Computed values

Q: What does rev-vdW-DF2 give for the band of the C-H stretch of CH3 bonded to N (the higher in wavenumber of 2 such; 4 modes per cell) at the reacting site after the step O-SiMe3* + Sn(NMe2)4 → O-Sn(NMe2)3* + SiMe3(NMe2) (earlier: SiMe3(NMe2) binds at O-H and loses NMe2 as HNMe2) on SiO2(101) (α-cristobalite, 4.9 single silanols/nm²) (1.6 nm² cell) (remark: not checked against measurements; the product may have lower forms)?
A: The infrared intensity (per cell, field normal to the surface) is 15 km/mol.

Q: What does rev-vdW-DF2 give for the band of the scissor of NH2 bonded to Hf (mixed with the scissor of NH2 bonded to Hf and Si; scissor of NH2 bonded to Si; 2 modes per cell) at the reacting site before the step N-HfCl(NH2)2* + NH3 → N-Hf(NH2)3* + HCl (earlier: HfCl4 binds at N-H and loses Cl as HCl, then NH3 replaces the grafted group's Cl with NH2, releasing HCl (twice)) on β-Si3N4(0001) with 6.0 NH2/nm² and 6.0 NH/nm² (1.5 nm² cell) (remark: not checked against measurements)?
A: The infrared intensity (per cell, field normal to the surface) is 34 km/mol.

Q: What does r²SCAN+rVV10 give for the band of the antisymmetric Si-C stretch of CH3 bonded to Si (mixed with the rock of CH3 bonded to Si; 2 modes per cell) at the reacting site after the step Si-H* + SiMe3(NMe2) → Si-SiMe3* + HNMe2 on Si(110) with each topmost Si atom capped by a single H (1.3 nm² cell) (remark: not checked against measurements; the product may have lower forms)?
A: The infrared intensity (per cell, field normal to the surface) is 0.0 km/mol.